Computed values

According to ωB97M-V//ωB97X-D3(BJ), the gas-phase reaction CoCp(CO) + Si(NH2)4 → CoH(NHSi(NH2)3)Cp(CO) (second reactant: a molecular model of an amino group; surface modeled: silicon nitride) (remark: not checked against measurements) has an enthalpic barrier at 298 K from infinitely separated reactants along the singlet reaction path of 95.1 kJ/mol.